First-principles data

ωB97M-V/SMD//B3LYP-D4 predicts that the intermediate in the aqueous cleavage of the B-O bond of B(OH)2-OSi(OH)3 (a cluster model of borosilicate glass) by HF2⁻ (1 further explicit water, etchant at 1 mol/L, associative path; at this point: adduct) has a bond order (Wiberg) of the B–O linkage to the departing fragment of 0.80, an IAO partial charge of the central B of 0.96 e, a charge of the departing O atom in the intrinsic atomic orbital basis of -0.92 e and a WBI of the newly formed B–F bond of 0.70. ωB97M-V/SMD//B3LYP-D4 predicts that the third transition state in the aqueous cleavage of the B-O bond of BF2-OSi(OH)3 (a cluster model of borosilicate glass) by H3PO4 with H3O⁺ (3 further explicit waters, etchant at 1 mol/L, its parts already together, associative path; at this point: B-O breaks) has a bond order (Wiberg) of the B–O linkage to the departing fragment of 0.16, an IAO partial charge of the central B of 1.11 e and a charge of the departing O atom in the intrinsic atomic orbital basis of -0.83 e.